Computed values

formula	system	functional	minimum non-bonding separation of adsorbate C from surface H [angstrom]
hexane adsorbed on α-cristobalite SiO2(101) with 4.9 single silanols per nm²	not dissociated, surface concentration 0.61E14 cm-2	r2SCAN+rVV10	2.62